Calculated properties

According to HSE06 + a hydrogenic model with r2SCAN's band mass, the C_i defect in α-OSn (space group P4/nmm) (remark: an unsure finite-size correction; a lower state may be missing; this method missed its lab check) has a (+2/+1) thermodynamic transition level above the valence band edge of 0.29 eV, a (+2/+1) thermodynamic transition level below the conduction band edge of 0.04 eV, a (+1/0) thermodynamic transition level above the valence band edge of 0.32 eV and a (+1/0) thermodynamic transition level below the conduction band edge of 0.01 eV.
At the r2SCAN with HSE06 band edges level, the F_i defect in cubic MgSe8Zn7 (space group F-43m) (ordered alloy) (remark: a lower state may be missing; the host's gap may be too narrow) shows a (+1/-1) thermodynamic transition level above the valence band edge of 0.48 eV and a (+1/-1) thermodynamic transition level below the conduction band edge of 2.01 eV.
According to r2SCAN with HSE06 band edges, the Pt_i defect in bixbyite La2O3 (remark: a lower state may be missing; spin-orbit coupling matters here, and is left out; less sure for a partly filled d or f shell; r2SCAN misplaces the host's 4f levels; the host's gap may be too narrow; the guest may have taken a host atom's site) has a (0/-2) thermodynamic transition level above the valence band edge of 3.76 eV and a (0/-2) thermodynamic transition level below the conduction band edge of 1.17 eV.
At the DD-r2SCAN level, a Sn_Ge-S_Ge pair in Ge-I (net spin moment: 1 μB for charge +1, 0 μB for charge 0) (remark: it has rearranged away from the named sites) shows a (+1/0) thermodynamic transition level above the valence band edge of 0.45 eV and a (+1/0) thermodynamic transition level below the conduction band edge of 0.26 eV.
At the DFT-HSE06 level, a Cl_O-C_Al pair in α-Al2O3 (space group R-3c) (ground-state configuration in each charge state) (remark: not checked against measurements) shows a (+1/0) thermodynamic transition level above the valence band edge of 4.71 eV, a pressure coefficient of the energy separation from the VBM up to the (+1/0) level of 8 meV/GPa and a pressure coefficient of the (+1/0) transition level relative to the conduction band, as depth below the CBM of 43 meV/GPa.
According to r2SCAN+rVV10 + spin-orbit coupling, the Ta adatom defect in free-standing monolayer MoS2 (2H phase) (remark: the adatom has sunk in, nearly as a split interstitial; the same atoms are lower as another defect; such values missed their lab check) has a (0/-1) thermodynamic transition level above the valence band edge of 1.77 eV, a (0/-1) thermodynamic transition level below the conduction band edge of -0.04 eV and a (0/-1) transition level referenced to vacuum of -4.35 eV.
According to DD-RSH-CAM, Mg on Ge's site in alpha-quartz GeO2 (space group P3121) (remark: the host's gap may be too wide) has a (0/-1) thermodynamic transition level above the valence band edge of 4.04 eV and a (0/-1) thermodynamic transition level below the conduction band edge of 4.34 eV.
At the r2SCAN with HSE06 band edges level, Pt on Ce's site in ceria (CeO2) (space group Fm-3m) (remark: spin-orbit coupling matters here, and is left out; less sure for a partly filled d or f shell; r2SCAN misplaces the host's 4f levels; an unsure finite-size correction; the host's gap may be too narrow) shows a (+6/+3) thermodynamic transition level above the valence band edge of 0.93 eV and a (+6/+3) thermodynamic transition level below the conduction band edge of 2.70 eV.
Measurements on OZn (P63mc) find a defect level above the valence band of 0.45 eV (for Au, acceptor, photoluminescence). According to DD-r2SCAN, the Au_Zn defect in zincite (OZn) (net spin moment: 1 μB for charge 0, 0 μB for charge -1) has a (0/-1) thermodynamic transition level above the valence band edge of 1.93 eV and a (0/-1) thermodynamic transition level below the conduction band edge of 1.42 eV.
According to HSE06 + a hydrogenic model with r2SCAN's band mass, the Gd_Hf defect in CdI2-type HfS2 (remark: not checked against measurements; 4f levels left out) has a (0/-1) thermodynamic transition level above the valence band edge of 0.03 eV and a (0/-1) thermodynamic transition level below the conduction band edge of 1.83 eV.
At the G₀W₀@r2SCAN + r2SCAN relaxation energies level, the C_Ga defect in cubic AlAs8Ga7 (space group F-43m) (ordered alloy, Wyckoff position 4a, coordinated by 4 As at an average distance of 2.46 Å) (remark: spin-orbit coupling matters here, and is left out; not converged with the cell's size; not checked against measurements) shows a (+1/0) thermodynamic transition level above the valence band edge of 1.18 eV and a (0/-1) thermodynamic transition level above the valence band edge of 1.34 eV.
According to DD-r2SCAN, Ge on C's site next to Mg on C's site in C (space group Fd-3m) (net spin 1 μB at charge -1 and 0 μB at charge -2) (remark: it has rearranged away from the named sites; the pair isn't bound at some charges) has a (-1/-2) thermodynamic transition level above the valence band edge of 5.08 eV and a (-1/-2) thermodynamic transition level below the conduction band edge of 0.51 eV.
According to HISS, B on Si's site in HfSiO4 (space group I41/amd) (net spin 1 μB at charge 0 and 0 μB at charge -1) (remark: this method missed its lab check) has a (0/-1) thermodynamic transition level above the valence band edge of 1.83 eV and a (0/-1) thermodynamic transition level below the conduction band edge of 6.38 eV.
At the r2SCAN with HSE06 band edges level, the Ag_i defect in Al2MgO4 spinel (remark: a lower state may be missing; less sure for a partly filled d or f shell; an unsure finite-size correction; the host's gap may be too narrow) shows a (+3/+2) thermodynamic transition level above the valence band edge of 1.07 eV and a (+3/+2) thermodynamic transition level below the conduction band edge of 6.11 eV.
At the DFT-r2SCAN level, a V_Si-B_C pair in 4H-CSi (on the hexagonal site of Si and the quasi-cubic site of C, magnetic moment 1 μB at charge 0 and 2 μB at charge -1, metastable configuration at charge 0) (remark: the same atoms are lower as another defect; may be a broken-symmetry spin state; this method missed its lab check) shows a (0/-1) thermodynamic transition level above the valence band edge of 0.70 eV and a (0/-1) thermodynamic transition level below the conduction band edge of 1.90 eV.
According to HISS, the Sn_Y defect in bixbyite O3Y2 (Y sublattice position coordinated by 6 O atoms, mean separation 2.28 Å, total spin magnetization 0 μB (charge state -1), 1 μB (charge state -2)) (remark: one charge is never the lowest (negative U); this method missed its lab check) has a (-1/-2) thermodynamic transition level above the valence band edge of 6.05 eV and a (-1/-2) thermodynamic transition level below the conduction band edge of 0.37 eV.
At the DFT-HSE06 level, S on O's site next to a vacancy of O in beta-Ga2O3 (space group C2/m) (on the O site with 3 Ga neighbours at a mean 1.91 Å and the O site with 3 Ga neighbours at a mean 1.91 Å, net spin 0 μB at charge +2 and 1 μB at charge +1, in a metastable form at charge +2) (remark: one charge is never the lowest (negative U)) shows a (+2/+1) thermodynamic transition level above the valence band edge of 3.27 eV and a (+2/+1) thermodynamic transition level below the conduction band edge of 0.94 eV.
At the DD-RSH-CAM level, the Ba_Ga defect in cubic Al3GaP4 (space group P-43m) (ordered alloy) (remark: this method missed its lab check) shows a (+1/0) thermodynamic transition level above the valence band edge of 0.56 eV, a (+1/0) thermodynamic transition level below the conduction band edge of 1.90 eV, a (0/-1) thermodynamic transition level above the valence band edge of 1.09 eV and a (0/-1) thermodynamic transition level below the conduction band edge of 1.37 eV.
At the DFT-r2SCAN level, a V_Si-P_Si pair in alpha-quartz O2Si (space group P3221) (net spin moment: 0 μB for charge -1, 1 μB for charge -2) (remark: one charge is never the lowest (negative U); this method missed its lab check) shows a (-1/-2) thermodynamic transition level above the valence band edge of 4.04 eV and a (-1/-2) thermodynamic transition level below the conduction band edge of 2.56 eV.
According to DFT-HSE06, Y on Hf's site next to a vacancy of O in monoclinic HfO2 (space group P21/c) (on the O site with 3 Hf neighbours at a mean 2.08 Å, net spin 0 μB at charge +1 and 1 μB at charge 0, in a metastable form at charge 0) has a (+1/0) thermodynamic transition level above the valence band edge of 3.93 eV and a (+1/0) thermodynamic transition level below the conduction band edge of 1.79 eV.
At the DD-r2SCAN level, N on Si's site next to Se on Si's site in diamond cubic Si (space group Fd-3m) (in its lowest form at each charge) shows a (+1/0) thermodynamic transition level above the valence band edge of 0.98 eV, a pressure coefficient of the energy separation from the VBM up to the (+1/0) level of -9 meV/GPa and a pressure coefficient of the (+1/0) transition level relative to the conduction band, as depth below the CBM of -8 meV/GPa.
At the HISS level, interstitial O next to interstitial O in beta-Si3N4 (space group P63/m) (net spin 0 μB at charge 0 and 1 μB at charge -1, in a metastable form at charge -1) (remark: this method missed its lab check) shows a (0/-1) thermodynamic transition level above the valence band edge of 2.51 eV and a (0/-1) thermodynamic transition level below the conduction band edge of 4.12 eV.
At the G₀W₀@r2SCAN + r2SCAN relaxation energies level, B on P's site in Ga3AlP4 (space group P-43m) (an ordered alloy) (remark: not converged with the cell's size; not checked against measurements) shows a (-1/-2) thermodynamic transition level above the valence band edge of 0.94 eV.
At the DD-RSH-CAM level, the N_O defect in tetragonal O3PbTi (space group P4mm) (2c site, 2-fold coordinated by titanium, average site–Ti distance 1.97 Å) (remark: an unsure finite-size correction; this method missed its lab check) shows a (+5/+2) thermodynamic transition level above the valence band edge of 0.76 eV and a (+5/+2) thermodynamic transition level below the conduction band edge of 3.10 eV.
According to r2SCAN with HSE06 band edges, substitutional Ni on the Dy site in dysprosium sesquioxide (space group Ia-3, cubic) (lattice site of multiplicity 8 and Wyckoff letter a, bonded to 6 O, bond lengths averaging 2.28 Å) (remark: less sure for a partly filled d or f shell; a charge may not be stable; the host's gap may be too narrow; this method missed its lab check) has a (+1/0) thermodynamic transition level above the valence band edge of 1.63 eV, a (+1/0) thermodynamic transition level below the conduction band edge of 3.82 eV, a (0/-1) thermodynamic transition level above the valence band edge of 1.86 eV and a (0/-1) thermodynamic transition level below the conduction band edge of 3.59 eV.
At the DFT-HSE06 level, the Sb_Zn defect in sphalerite (SZn) (remark: a charge may not be stable; the host's gap may be too narrow) shows a (+3/+2) thermodynamic transition level above the valence band edge of 0.22 eV and a (+3/+2) thermodynamic transition level below the conduction band edge of 3.16 eV.
At the G₀W₀@r2SCAN + r2SCAN relaxation energies level, the Pt_i defect in ferroelectric Bi2O9SrTa2 (remark: a lower state may be missing; spin-orbit coupling matters here, and is left out; less sure for a partly filled d or f shell; an unsure finite-size correction; the carriers may be the host's own; a charge may not be stable; the host's gap is unsure; a doubtful quasiparticle; not converged with the cell's size; not checked against measurements) shows a (+5/+4) thermodynamic transition level above the valence band edge of 0.38 eV.
At the DFT-HSE06 level, Cr on Ge's site in Ge4SeS3 (space group P-1) (an ordered alloy, on the 2i site with 2 S + 1 Se neighbours at a mean 2.48 Å) (remark: less sure for a partly filled d or f shell; a charge may not be stable; this method missed its lab check) shows a (+1/0) thermodynamic transition level above the valence band edge of 0.04 eV, a (+1/0) thermodynamic transition level below the conduction band edge of 1.60 eV, a (0/-1) thermodynamic transition level above the valence band edge of 1.46 eV, a (0/-1) thermodynamic transition level below the conduction band edge of 0.18 eV, a (-1/-2) thermodynamic transition level above the valence band edge of 1.50 eV and a (-1/-2) thermodynamic transition level below the conduction band edge of 0.14 eV.
At the rev-vdW-DF2 level, Al adsorbed on free-standing single-layer GaTe (remark: the same atoms are lower as another defect; such values missed their lab check) shows a (+1/0) thermodynamic transition level above the valence band edge of 1.04 eV, a (+1/0) thermodynamic transition level below the conduction band edge of 0.42 eV and a (+1/0) transition level referenced to vacuum of -4.46 eV.
According to r2SCAN+rVV10 with HSE06 band edges, the Re_Zn defect in tetragonal MgSe2Zn (space group P-4m2) (ordered alloy) (remark: spin-orbit coupling matters here, and is left out; less sure for a partly filled d or f shell; a charge may not be stable; an unsure finite-size correction; the host's gap may be too narrow) has a (+3/+2) thermodynamic transition level above the valence band edge of 0.26 eV and a (+3/+2) thermodynamic transition level below the conduction band edge of 2.68 eV.
According to r2SCAN+rVV10, As substitutional at the W site of freestanding single-layer 2H-WSe2 (remark: such values missed their lab check) has a (-1/-2) thermodynamic transition level above the valence band edge of 2.10 eV, a (-1/-2) thermodynamic transition level below the conduction band edge of -0.40 eV and a (-1/-2) transition level referenced to vacuum of -3.24 eV.
According to DFT-r2SCAN, a H_i-V_Si pair in zinc-blende GeSi (chemically ordered alloy, total spin moment of 1 μ_B in the 0 charge state and 2 μ_B in the -1 charge state) (remark: the spin is unsure; this method missed its lab check) has a (0/-1) thermodynamic transition level above the valence band edge of 0.27 eV and a (0/-1) thermodynamic transition level below the conduction band edge of 0.50 eV.